When vacancy-assisted manganese migration in ScAl [Pm-3m] (Sc sublattice, paired with V_Sc, rich limits at the elemental references or the onset of spontaneous vacancy formation, other compounds not considered) is calculated with DFT-r2SCAN (remark: this method missed its lab check; the whole cell distorts, so it may depend on the cell's size; an upper bound; diffusion in real samples may be far faster), the activation energy for diffusion including vacancy formation in the scandium-rich limit is 2.82 eV and the activation energy for diffusion including vacancy formation in the aluminum-rich limit is 1.84 eV.

We ran optB86b-vdW on r2SCAN geometries on vacancy-assisted palladium migration in tungsten disilicide (WSi2) [I4/mmm] (Si sublattice, paired with V_Si, rich limits at the elemental references or the onset of spontaneous vacancy formation, other compounds not considered) (remark: the same calculation in r2SCAN missed its lab check; may not be converged with the cell's size; diffusion in real samples may be far faster) and found that its activation energy for diffusion including vacancy formation in the tungsten-rich limit is 2.21 eV and its activation energy for diffusion including vacancy formation in the silicon-rich limit is 2.67 eV.

We ran DFT-r2SCAN on vacancy-assisted antimony migration in ruthenium aluminide (RuAl) [Pm-3m] (starting pair Sb_Ru–V_Ru, lowest pair with Sb at Al's site, elemental or spontaneous-vacancy rich limits, no competing compounds) (remark: this method missed its lab check; may not be converged with the cell's size; an upper bound; diffusion in real samples may be far faster) and found that its activation energy for diffusion including vacancy formation in the ruthenium-rich limit is 3.94 eV and its activation energy for diffusion including vacancy formation in the aluminum-rich limit is 2.52 eV.

When vacancy-assisted nickel migration in vanadium mononitride (VN) [P-6m2] (substitutional on the V site, paired with a V vacancy, chemical potentials limited by the elemental phases or spontaneous vacancy formation, competing compounds neglected) is calculated with optB86b-vdW on r2SCAN geometries (remark: the same calculation in r2SCAN missed its lab check; diffusion in real samples may be far faster), the activation energy for diffusion including vacancy formation in the vanadium-rich limit is 6.61 eV and the activation energy for diffusion including vacancy formation in the nitrogen-rich limit is 3.88 eV.